Within r²SCAN+rVV10, antipolar orthorhombic (Pbca) HfO2 with La on 6.25% of the cation sites and compensating vacancies on 1.56% of the O sites (clamped to the polar phase's (111) plane at +3% biaxial strain, in its own lowest orientation, one quasi-random Hf30La2O63 cell) is found to have an effective number of nearest neighbors of La of 7.3, a mean interatomic distance from La to its bonded neighbors of 2.445 Å, an effective number of nearest neighbors of Hf of 6.6, a mean interatomic distance from Hf to its bonded neighbors of 2.143 Å, an effective number of nearest neighbors of O of 3.3 and a mean interatomic distance from O to its bonded neighbors of 2.150 Å.